With transition-state theory with Eckart tunneling on PBE0-D3(BJ)//ωB97X-D3(BJ), we obtain for the gas-phase silylation Ni(CH2CHCH2)Cp + Si2Cl6 → Ni(SiCl3)Cp + SiCl3CH2CHCH2 (remark: not checked against measurements; needs a change of spin, so may be far slower; another path, which needs no crossing of spins, may set the rate; a far lower saddle may exist) a triplet-channel log₁₀[k∞(100 °C)/(cm³ molecule⁻¹ s⁻¹)] of -27.2, a triplet-channel log₁₀[k∞(200 °C)/(cm³ molecule⁻¹ s⁻¹)] of -24.6, a triplet-channel log₁₀[k∞(300 °C)/(cm³ molecule⁻¹ s⁻¹)] of -22.9 and a triplet-channel log₁₀[k∞(400 °C)/(cm³ molecule⁻¹ s⁻¹)] of -21.7. With optB88-vdW//rev-vdW-DF2, we obtain for the reaction Ni(tmeda)Cl2* → Ni(CH3N(CH3)CH2CHN(CH3)CH3)Cl2* + H* on Ni(111) (tmeda: tetramethylethylenediamine) (remark: this method puts whole depositions too far uphill) a reaction energy with each species adsorbed separately of -0.66 eV.